Computed values

monoclinic GaZr2SeS3 (C2/m)
functional: BLYP
remark: doubtful: it includes the strain energy of another functional's geometry
energy of mixing from Zr2GaSe4 and Zr2GaS4 in the P2/m structure: 3.379 meV/atom